Simulation summary

- LaPO4 (P21/c), (001) surface, ending in O over 2 O: r²SCAN filled surface states above valence top 0.31 eV, empty surface states below conduction bottom 0.13 eV, tensile surface stress averaged over directions 1.7 N/m
- CoAuF₆ (P1̄, No. 2), (111) surface plane, terminated by F (out of CoAuF₂) over half a plane of F, half a plane of F, CoAuF (out of CoAuF₂) and 2 F: r2SCAN+U+rVV10 filled surface states above valence top 0.20 eV, tensile surface stress averaged over directions 0.1 N/m
- breyite (CaSiO₃), (011) surface plane, terminated by O over CaO₂: r²SCAN filled surface states above valence top 0.80 eV, empty surface states below conduction bottom 0.13 eV, tensile surface stress averaged over directions 0.7 N/m
- SnGe₄O₉ (C2, No. 5), (100) surface plane, terminated by O over Ge (out of GeO), O (out of GeO) and O: r²SCAN filled surface states above valence top 1.31 eV, tensile surface stress averaged over directions -0.5 N/m
- ZnInON (Pmc2₁, No. 26), (110) surface plane, terminated by ZnInON over ZnInON: r²SCAN filled surface states above valence top 0.22 eV, tensile surface stress averaged over directions -1.0 N/m
- CHKN₂ (P2₁2₁2₁, No. 19), (011) surface plane, terminated by H over H and N: r2SCAN+rVV10 filled surface states above valence top 0.43 eV, tensile surface stress averaged over directions 0.1 N/m
- chiolite Na₅Al₃F₁₄, (001) surface plane, terminated by half a plane of Na over F: r²SCAN filled surface states above valence top 0.19 eV, tensile surface stress averaged over directions -0.4 N/m
- CsV₃O₆(SeO₃)₂ (P6₃, No. 173), (101̄0) surface plane, terminated by O over half a plane of O, half a plane of O and CsVSe: r²SCAN filled surface states above valence top 0.57 eV, empty surface states below conduction bottom 0.94 eV, tensile surface stress averaged over directions 0.3 N/m
- LaY₃O₆ (Ia3̄, No. 206), (111) surface plane, terminated by 3 O over 6 O: r²SCAN filled surface states above valence top 0.39 eV, empty surface states below conduction bottom 0.64 eV, tensile surface stress averaged over directions 0.8 N/m
- AlCl₃ (C2/m, No. 12), (010) surface plane, terminated by half a plane of Cl over Al: r2SCAN+rVV10 filled surface states above valence top 0.73 eV, tensile surface stress averaged over directions -0.4 N/m
- rutile GeO₂, (110) surface plane, terminated by O over Ge₂O₂: r²SCAN filled surface states above valence top 0.28 eV, tensile surface stress averaged over directions 1.4 N/m
- CsCoCl₃·2H₂O (Pcca, No. 54), (100) surface plane, terminated by half a plane of CsCl over H: r2SCAN+U filled surface states above valence top 0.18 eV, tensile surface stress averaged over directions 0.3 N/m
- BaCa₂Ge₃O₉ (P1̄, No. 2), (010) surface plane, terminated by O over O, Ba, Ge and O: r²SCAN filled surface states above valence top 0.52 eV, tensile surface stress averaged over directions 1.1 N/m
- Cs₂B₁₂H₁₂ (Fm3̄, No. 202), (331) surface plane, terminated by H over half a plane of H, BH (out of B₂H), H (out of BH), B (out of BH), B (out of B₂H), B, CsH, half a plane of H, B, B, H and B: r²SCAN filled surface states above valence top 0.46 eV, tensile surface stress averaged over directions 0.1 N/m
- YScS3 (Pnma), (121) surface, ending in S over 2 S: r²SCAN filled surface states above valence top 0.16 eV, tensile surface stress averaged over directions 1.3 N/m
- Ga2GeO4 (Ama2), (010) surface, ending in half a plane of O over Ge: r²SCAN filled surface states above valence top 0.73 eV, empty surface states below conduction bottom 0.33 eV, tensile surface stress averaged over directions -0.8 N/m
- Gd6MoO12 (R-3), (21-34) surface, ending in GdO2 over Gd4MoO8: r²SCAN filled surface states above valence top 0.83 eV, tensile surface stress averaged over directions 0.2 N/m
- rosiaite-type CaSb₂O₆, (0001) surface plane, terminated by half a plane of Ca over 3 O: r²SCAN filled surface states above valence top 0.20 eV, tensile surface stress averaged over directions -1.4 N/m
- Sr₂PbO₄ (Pbam, No. 55), (111) surface plane, terminated by 2 O over Sr: r²SCAN filled surface states above valence top 0.22 eV, tensile surface stress averaged over directions 0.1 N/m
- SrNi(SeO4)2 (R-3), (0001) surface, ending in half a plane of Sr over O: r2SCAN+U filled surface states above valence top 0.24 eV, tensile surface stress averaged over directions -0.5 N/m
- CaV3O7 (Pnma), (201) surface, ending in O (out of VO) over O, CaO2, CaVO2, V (out of VO) and 2 O: r2SCAN+U filled surface states above valence top 0.39 eV, empty surface states below conduction bottom 0.43 eV, tensile surface stress averaged over directions 0.5 N/m
- GeAs₂O₇ (P1̄, No. 2), (010) surface plane, terminated by half a plane of Ge over O: r²SCAN filled surface states above valence top 1.07 eV, tensile surface stress averaged over directions -1.1 N/m
- GeF₂ (Pnma, No. 62), (110) surface plane, terminated by Ge over F: r2SCAN+rVV10 filled surface states above valence top 0.10 eV, tensile surface stress averaged over directions -0.1 N/m
- SnN₂Se₂ (C2/m, No. 12), (100) surface plane, terminated by Se over N: r2SCAN+rVV10 filled surface states above valence top 0.17 eV, tensile surface stress averaged over directions 0.4 N/m